* AlB2-type NbB2 in P6/mmm, -1.6% biaxial strain in the (10-10) plane: DFT (PBEsol) atomic volume 9 Å³/atom